First-principles data

formula & space group & method & cell volume per atom [Å³ per atom] \\
\hline
Pd$_{3}$Pt$_{3}$Si$_{2}$ & Pmmm & SevenNet-l3i5 (machine-learned potential) & 15 \\